DFT results

## tetragonal copper antimony diselenide in #99
LDA results
mean density of states in a window of roughly ±0.2 eV centred on E_F: 0.242 states/eV per atom
average electron speed at the Fermi level: 9.287 10⁵ m/s